formula; space group; case; method; remark; result
MoTi2Mg; -; film, in (110) orientation,, about 9 Å thick (on the ordered crystal's own axes), with Cd for the outermost Mg; PBEsol; -; "nearest-neighbor distance averaged over all atoms 2.640 angstrom; height difference Δz between the highest and lowest atoms 6.614 angstrom; shortest interatomic distance between a substituted site and the remainder of the film 2.866 angstrom"
ReZrS4; -; 2D slab; PBEsol; -; electronic density of states near the Fermi level (within about 0.4 eV) 0.467 states/eV per atom
AuScOSe; #4; neutral Au-site vacancy (2-fold site), 32-atom cell, from the pure elements; PBEsol; -; energy of formation 0.5 eV
Ti4Nb3; P21/m; neutral Ti-on-Nb antisite (site 2 of 3), 28-atom cell, Nb-rich; PBEsol; -; energy of formation 0.0 eV
MnK2H6; #225; -; r2SCAN; doubtful; m_h* (harmonic average over directions) 3.023 m_0
IrAl2; Cmcm; -; MACE-MPA-0 (machine-learned potential); -; volume 15 Å³/atom
Ga3RuSc3Ge2; #157; Ti replacing Sc, 1 in 9; PET-OMat-S (machine-learned potential); -; energy of substitution 0.9 eV
Hf2VSeS5; #8; -; r2SCAN+rVV10; -; "average distance from Se to its 3 nearest neighbors 2.617 angstrom; average distance from S to its 3 nearest neighbors 2.493 angstrom"
BeGeN2; -; (110) film, about 7 Å thick (on the ordered crystal's own axes), with Cd for the outermost Be; HISS+SOC; -; ionization potential 5.0 eV
Zn5Pd; #38; (010) surface plane, 4.2 Å film; HSE06; -; calculated electronic band gap 0.0 eV
AgLaCaSi3; #69; Ge replacing Si (site 1 of 2), 1 in 12; optB88-vdW; doubtful: it includes the strain energy of another functional's geometry; energy of substitution 0.0 eV
PdNi3ZrHf2As4; #8; -; PBEsol; -; volume 18 Å³/atom